{"compound": "bare Cu(111) versus methylated amorphous SiO₂ (a model of SiOCH), with 2.8 Si-CH₃ and 1.4 OH per nm²", "system": "initial uptake of RuO4 after the inhibitor methanethiol (100 Pa; a layer with a one-molecule gap in each cell wherever it stays), precursor partial pressure 10 Pa", "method": "transition-state theory on rev-vdW-DF2//r2SCAN+rVV10 (no better than guessing on published processes)", "remark": "this method missed its lab check on sticking probabilities; first steps on ideal surfaces, not a film's selectivity; one patch of a glass that a learned potential made; the slab may have a lower form; this approach missed its lab check on selectivity", "orders of magnitude by which uptake on Cu(111) is faster than on SiOCH at 150 °C": 13.8}